Computed values

Sr3CaCd4Br16, freestanding sheet / LDA (remark: doubtful: it includes the strain energy of another functional's geometry) / enthalpy of mixing from the two-dimensional end members CaCdBr4 and SrCdBr4 of the same structure type 0.658 meV per atom
SrCaCd2Br8, freestanding sheet / GGA-PBE / enthalpy of mixing from the two-dimensional end members CaCdBr4 and SrCdBr4 of the same structure type 0.636 meV per atom